Calculated properties

a-SiO2 with a surface OH coverage of 4.1 per nm², reaction RuCpEt(CO)2 → Ru(C5H5)Et(CO)* + CO (RuCpEt(CO)2 = dicarbonyl(cyclopentadienyl)(ethyl)ruthenium) at a full inhibitor layer of acetic acid (bound by AcOH + OH* → C2H3O2* + H2O; 3.4 per nm²), at a gas pressure of 10 Pa, in a 1.45 nm² simulation cell
functional: transition-state theory on rev-vdW-DF2//r2SCAN+rVV10
remark: not checked against measurements; an unconfirmed saddle; one patch of a glass that a learned potential made; the slab has a lower form; with estimated vibrations
Arrhenius activation energy of the reaction from the adsorbed state (250 °C): 2.37 eV
log10 of the rate constant of the reaction from the adsorbed state in s⁻¹ (250 °C): -9.7
log10 of the reverse rate constant in s⁻¹ (250 °C): 11.1
log10 of the reaction probability per collision (250 °C): -22.4

a-HfO2 with a surface OH coverage of 6.7 per nm², reaction [C6H6N]* + ZrCl4 → Cl* + [C6H6N]ZrCl3 at a full inhibitor layer of aniline (bound by aniline + OH* → C6H6N* + H2O; 4.2 per nm²), 1.19 nm² supercell
functional: ωB97M-V//r2SCAN+rVV10
remark: not checked against measurements; one patch of a glass that a learned potential made
transition-state energy (relative to the separated reactants): 0.48 eV
activation barrier (from the adsorbed state): 1.20 eV
reaction energy (from the separated reactants to the adsorbed products): -1.04 eV
reaction energy (from the separated reactants to the separated products): 0.06 eV

bare TiN(100) slab, reaction [C6H5N]H* + ZnEt2 → [C6H5N]ZnEt* + C2H6 (ZnEt2 = diethylzinc) at a full inhibitor layer of aniline (bound by aniline → C6H6N* + ½ H2; 4.5 per nm²), less one molecule per cell,, 1.78 nm² supercell
functional: rev-vdW-DF2//r2SCAN+rVV10
remark: not checked against measurements
transition-state energy (relative to the separated reactants): 1.04 eV
reaction energy (from the separated reactants to the separated products): -1.16 eV

unpassivated (111)-oriented CoSi2 with a terminal Si-Co-Si trilayer, reaction MoCl5 → MoCl4* + Cl* at a full inhibitor layer of (dimethylamino)trimethylsilane (bound by SiMe3(NMe2) → SiC5H14N* + H*; 2.7 per nm²), at a gas pressure of 10 Pa, in a 1.10 nm² simulation cell
functional: transition-state theory on optB88-vdW//r2SCAN+rVV10
remark: not checked against measurements; from a constrained structure, not a true saddle; includes a rearrangement of the surface; other bonds change too; the adsorbed precursor is ionized, so this holds only at about one per cell; the inhibitors move aside, over an unknown barrier; the product can fall back, so it assumes a further step that takes 1 s; the top may be a constrained point on the way into the layer; with estimated vibrations
log10 of the net rate per site in s⁻¹, ignoring competing reactions (250 °C): 3.2
log10 of the net rate per site in s⁻¹, ignoring competing reactions (400 °C): -0.3
log10 of the net rate per site in s⁻¹, ignoring competing reactions (550 °C): -2.8

amorphous Si2N2O with 1.7 NH2, 3.4 OH and 3.4 NH per nm², reaction O-H* + Ru(PhEt)(Et-chd) → O-Ru(Et-chd)(PhEt·H)* (Ru(PhEt)(Et-chd) = (1-ethyl-1,4-cyclohexadiene)(ethylbenzene)ruthenium), 1.18 nm² cell
functional: optB88-vdW//r2SCAN+rVV10
remark: not checked against measurements; its edge-sharing tetrahedra may be unusually reactive; one patch of a glass that a learned potential made; the slab has a lower form
reaction energy (from the separated reactants to the adsorbed products, with the surface annealed): -0.16 eV

Si(100)-(2×1), with one Cl on each dimer atom, reaction Mo(PhEt)2 → Mo(PhEt)* + PhEt (Mo(PhEt)2 = bis(ethylbenzene)molybdenum), 1.18 nm² cell, gas at 10 Pa
functional: transition-state theory on optB88-vdW//r2SCAN+rVV10
remark: r2SCAN+rVV10 missed its lab check on sticking probabilities; a lower path may exist; a structure isn't fully relaxed; an electron probably moves on adsorption; from a constrained structure, not a true saddle; its electronic state is in doubt; with estimated vibrations
log10 of the net rate per site in s⁻¹, ignoring competing reactions (150 °C): -14.2
log10 of the net rate per site in s⁻¹, ignoring competing reactions (250 °C): -11.6
log10 of the net rate per site in s⁻¹, ignoring competing reactions (350 °C): -10.2
log10 of the net rate per site in s⁻¹, ignoring competing reactions (450 °C): -9.2

Cu(100), with half a layer of Cl in fourfold hollows (c(2×2)), reaction Ru(tmm)(CO)3 → C7H5O3Ru* + H* (by C-H scission, on the surface's metal atoms; Ru(tmm)(CO)3 = tricarbonyl(trimethylenemethane)ruthenium), 1.01 nm² cell
functional: r2SCAN+rVV10
remark: this method missed its lab check on barriers; a higher saddle may lie on the way
activation barrier (from the adsorbed state): 2.82 eV
transition-state energy (relative to the separated reactants): 2.35 eV

bare WC(0001), ending in W, RuO4 adsorbed, 0.88 nm² cell
functional: r2SCAN+rVV10
remark: not checked against measurements; a bond of the adsorbed molecule is much longer than in the gas; a lower, reacted state exists
molecular adsorption energy (negative if bound): -7.68 eV

distorted cubic TaN(100), bare, MoCl5 adsorbed on a full inhibitor layer of pyridine (bound by pyridine → C5H4N* + ½ H2; 5.2 per nm²), less one molecule per cell,, 1.54 nm² supercell
functional: transition-state theory on r2SCAN+rVV10
remark: not checked against measurements; each molecule is taken to wait as the bound ion; the adsorbed precursor is ionized, so this holds only at about one per cell; the ideal slab's distortion is peculiar to this cell; with estimated vibrations
Arrhenius activation energy of molecular desorption (400 °C): 2.34 eV
log10 of the prefactor of molecular desorption in s⁻¹ (400 °C): 16.8
log10 of the rate constant of molecular desorption in s⁻¹ (250 °C): -5.8
log10 of the rate constant of molecular desorption in s⁻¹ (400 °C): -0.7
log10 of the rate constant of molecular desorption in s⁻¹ (550 °C): 2.5

amorphous MoO3 with 4.1 OH/nm² (model of the native oxide on Mo), reaction Hf(MeCp)2Me2 → HfC13H17* + CH3* (Hf(MeCp)2Me2 = dimethylbis(methylcyclopentadienyl)hafnium), 1.46 nm² supercell
functional: HSE06-D3(BJ)//r2SCAN+rVV10
remark: r2SCAN+rVV10 missed its lab check on barriers; a higher saddle may lie on the way; a spin crossing wasn't calculated; its electronic state is in doubt; one patch of a glass that a learned potential made; the path was followed in a higher electronic state
activation barrier (from the adsorbed state): 0.43 eV
transition-state energy (relative to the separated reactants): -0.52 eV

Ru(0001) with a (2×2) overlayer of 0.25 ML O in hcp hollow sites, reaction [C6H6N]H* + Ru(EtCp)2 → [C6H6N]Ru(EtCp)* + EtCpH (Ru(EtCp)2 = bis(ethylcyclopentadienyl)ruthenium) at a full inhibitor layer of aniline (bound by aniline → C6H6N* + ½ H2; 4.0 per nm²), at a gas pressure of 10 Pa, in a 1.76 nm² simulation cell
functional: transition-state theory on rev-vdW-DF2//r2SCAN+rVV10
remark: not checked against measurements; from a constrained structure, not a true saddle; with estimated vibrations
log10 of the rate constant of the reaction from the adsorbed state in s⁻¹ (250 °C): -36.2

bare TiSi2(001) in the C54 phase, reaction Hf(MeCp)2Me(OMe) → Hf(MeCp)2Me* + OMe* (Hf(MeCp)2Me(OMe) = methoxo(methyl)bis(methylcyclopentadienyl)hafnium), 1.57 nm² supercell
functional: rev-vdW-DF2//r2SCAN+rVV10
remark: r2SCAN+rVV10 missed its lab check on barriers; the saddle may be that of another motion; the slab has a lower form
transition-state energy (relative to the separated reactants): -1.48 eV
largest barrier from a minimum on the path itself: 0.73 eV

bare NiAl(110) slab, tricarbonyl(trimethylenemethane)ruthenium adsorbed, 0.92 nm² supercell
functional: optB88-vdW//r2SCAN+rVV10
remark: not checked against measurements; the adsorbed molecule has a nearly broken bond
molecular adsorption energy (negative if bound): -1.05 eV

Mo(110), with half a layer of O in threefold hollows (2×1), reaction HfCp(NMe2)3 → C11H22HfN3* + H* (by C-H scission, on the surface's metal atoms; HfCp(NMe2)3 = (cyclopentadienyl)tris(dimethylamido)hafnium), 1.12 nm² cell
functional: RPBE//r2SCAN+rVV10
remark: r2SCAN+rVV10 missed its lab check on barriers; a lower path may exist; other bonds change too
transition-state energy (relative to the separated reactants): 2.44 eV

a-Al2O3 with a surface OH coverage of 7.2 per nm², reaction O-H* + InCp → O-In* + CpH (InCp = (cyclopentadienyl)indium) at a full inhibitor layer of aniline (bound by aniline + OH* → C6H6N* + H2O; 4.5 per nm²), less one molecule per cell,, 1.11 nm² supercell
functional: HSE06-D3(BJ)//r2SCAN+rVV10
remark: not checked against measurements; one patch of a glass that a learned potential made; the slab has a lower form
transition-state energy (relative to the separated reactants): 0.52 eV
activation barrier (from the adsorbed state): 1.01 eV
shift of the transition-state energy by the inhibitor (inhibited less uninhibited surface, each at its best site): 0.66 eV
reaction energy (from the separated reactants to the adsorbed products): -0.99 eV
reaction energy (from the separated reactants to the separated products): -0.57 eV

La2O3(0001) (hexagonal, hydroxylated, 10.0 OH/nm²), reaction O-H* + HfCp(NMe2)3 → O-Hf(NMe2)3* + CpH (HfCp(NMe2)3 = (cyclopentadienyl)tris(dimethylamido)hafnium), 1.20 nm² supercell
functional: rev-vdW-DF2//r2SCAN+rVV10
remark: not checked against measurements; other bonds change too; the slab has a lower form; the surface has many forms, and lower ones may exist
reaction energy (from the separated reactants to the adsorbed products): -1.04 eV
reaction energy (from the separated reactants to the separated products): -0.69 eV
desorption energy of the gaseous product: 0.35 eV

wurtzite CoO(0001) with 5.7 bridging OH per nm² (a model of cobalt's native oxide), MoCl5 adsorbed on a full inhibitor layer of butylphosphonic acid (bound by BuPO3H2 → PC4H10O3* + H*; 2.8 per nm²), less one molecule per cell,, 1.40 nm² cell
functional: optB88-vdW//r2SCAN+rVV10
remark: not checked against measurements; includes a rearrangement of the surface; its electronic state is in doubt; this method nearly closes the oxide's gap
molecular adsorption energy (negative if bound): -2.03 eV

β-Si3N4(0001) with 6.0 OH and 6.0 NH per nm², carrying the product of O-H* + Ru(EtCp)(NC4H4) → O-Ru(EtCp)* + pyrrole, reaction Ru(EtCp)* + H2 → RuH* + EtCpH, at a gas pressure of 10 Pa, in a 1.50 nm² simulation cell
functional: transition-state theory on ωB97M-V//r2SCAN+rVV10
remark: not checked against measurements; a spin crossing wasn't calculated; other bonds change too; the saddle may be that of another motion; the slab has a lower form; with estimated vibrations
log10 of the net rate per site in s⁻¹, ignoring competing reactions (150 °C): -47.9
log10 of the net rate per site in s⁻¹, ignoring competing reactions (250 °C): -38.3
log10 of the net rate per site in s⁻¹, ignoring competing reactions (350 °C): -31.7
log10 of the net rate per site in s⁻¹, ignoring competing reactions (450 °C): -27.0

bare (110) face of tungsten, (tert-butylimido)tris(dimethylamido)tantalum adsorbed on a full inhibitor layer of butanethiol (bound by BuSH → C4H9S* + ½ H2; 6.1 per nm²), 1.48 nm² supercell
functional: rev-vdW-DF2//r2SCAN+rVV10
remark: not checked against measurements
molecular adsorption energy (negative if bound): -0.52 eV

bare (0001) face of cobalt, reaction [C4H7O]* + Hf(NMe2)4 → NMe2* + [C4H7O]Hf(NMe2)3* (Hf(NMe2)4 = tetrakis(dimethylamido)hafnium) at a full inhibitor layer of butanal (bound by butanal → C4H7O* + ½ H2; 6.1 per nm²), at a gas pressure of 10 Pa, in a 1.47 nm² simulation cell
functional: transition-state theory on optB88-vdW//r2SCAN+rVV10
remark: not checked against measurements; from a constrained structure, not a true saddle; the final products' energy is unknown; with estimated vibrations
log10 of the net rate per site in s⁻¹, ignoring competing reactions (150 °C): -81.7
log10 of the net rate per site in s⁻¹, ignoring competing reactions (250 °C): -67.1
log10 of the net rate per site in s⁻¹, ignoring competing reactions (350 °C): -57.2